DFT results

CeO₂ (No. 225), fluorite structure, uniaxial tension along [110], all other stress components relaxed
functional: r2SCAN meta-GGA
distance between the Ce-O neighbours that the load stretches most (at 0% tensile strain): 2.356 Å
distance between the Ce-O neighbours that the load stretches most (at 1% tensile strain): 2.369 Å
distance between the Ce-O neighbours that the load stretches most (at 2.5% tensile strain): 2.391 Å
distance between the Ce-O neighbours that the load stretches most (at 5% tensile strain): 2.427 Å
distance between the Ce-O neighbours that the load stretches most (at 7.5% tensile strain): 2.465 Å
distance between the Ce-O neighbours that the load stretches most (at 10% tensile strain): 2.504 Å